Calculated properties

compound, symmetry, case, functional, remark, highest optical phonon frequency at Γ [cm⁻¹]
Pt4In3Ge, I4/mmm, -, PET-OMAD-S (machine-learned potential), doubtful: it relaxed to a cell whose proportions differ from the given one's by over 8%; without LO-TO splitting, 188
tetragonal Mg2AgAlTe4, I-42m, -, BEEF-vdW, without LO-TO splitting, 293
monoclinic Hf2VTe6, C2/m, -, rVV10, without LO-TO splitting, 209
tetragonal ZnLuAlSe4, I-4, -, DFT-PBEsol, without LO-TO splitting, 368
trigonal Rh2Cu7, P-31m, -, DFT-PBEsol, without LO-TO splitting, 249
monoclinic C7H3IN4, P2_1, P = 1.5 GPa, r2SCAN+D3(BJ), without LO-TO splitting, 3234
K3TeO3F3, R3, -, DFT-PBEsol, without LO-TO splitting, 763
monoclinic C4H7BrINS2, Cc, P = 3 GPa, PET-OMAD-S+D3(BJ) (machine-learned potential), without LO-TO splitting, 3087
triclinic C4H8N10S8, P-1, -, HSE06+D3(BJ), without LO-TO splitting, 3417
orthorhombic Ti2BiSb3, Fmm2, -, PET-OMAD-S (machine-learned potential), without LO-TO splitting, 258
tetragonal CHN, -, P = 1 GPa, rVV10, without LO-TO splitting, 3101
orthorhombic ordered W0.5Mo0.5Pt, Cmmm, -, BEEF-vdW, without LO-TO splitting, 187